First-principles data

| Crystal | Symmetry | Case | Functional | Isotropic ¹³C hyperfine coupling a [MHz] | Axial ¹³C hyperfine coupling b (A∥ = a + 2b) [MHz] | Net spin on the atom (in its Voronoi cell) [electrons] |
|---|---|---|---|---|---|---|
| cubic C | Fd-3m, #227 | N-Be pair (NC–BeC), charge 0, spin 1/2, about Cs symmetry, nucleus: C with 3 C at 1.49 to 1.51 Å and 1 Be at 1.77 Å, with the most spin | DD-PBE0 on HSE06 geometries | 77.8 | 41.7 | 0.339 |
| β-CSi | - | B-B pair (BSi–BSi), 3C polytype, charge -1, spin 1/2, about Cs symmetry, nucleus: C with 1 B at 1.65 Å and 3 Si at 1.90 to 1.91 Å, 3.14 Å from the atom with the most spin, mean of 2 alike | PBEsol on HSE06 geometries | 6.97 | 3.40 | 0.031 |